With PET-OMAD-S (machine-learned potential), we obtain for TiZn2Ir (space group P4/mmm) (remark: doubtful: the cell and its end members may not have kept one structure) an enthalpy of mixing ΔH_mix from the Pm-3m end members TiIr3 and TiZn3 of 3.170 meV atom⁻¹.